First-principles data

GGA-PBEsol gives ordered Ta$_{0.5}$Nb$_{0.5}$Mo (space group No. 47) (shear strain of +4.5% between the [010] and [001] directions) an avg. NN distance r$_{NN}$ of 2.743 Å, a shortest Nb–X distance (X in the first shell) of 2.743 Å and a largest Nb–ligand distance in the first coordination shell of 2.792 Å.

GGA-PBEsol predicts that Na$_{3}$BiO$_{4}$ (space group No. 65) (-2.4% (001) biaxial strain, out-of-plane dimension fixed) has an avg. NN distance r$_{NN}$ of 2.196 Å, a shortest Na–X distance (X in the first shell) of 2.300 Å and a largest Na–ligand distance in the first coordination shell of 2.563 Å.

GGA-PBEsol gives TiTaMo (space group No. 74) (shear strain of +3.6% between the [100] and [001] directions) an avg. NN distance r$_{NN}$ of 2.694 Å, a shortest Ti–X distance (X in the first shell) of 2.561 Å and a largest Ti–ligand distance in the first coordination shell of 2.660 Å.

PBE+D3(BJ) predicts that ordered In$_{0.5}$Ga$_{0.5}$S (space group No. 160) (with the lattice vectors of InGaSe$_{2}$) has an avg. NN distance r$_{NN}$ of 2.494 Å and a mean distance d$_{avg}$ of the 3 nearest atoms from the S site of 2.494 Å.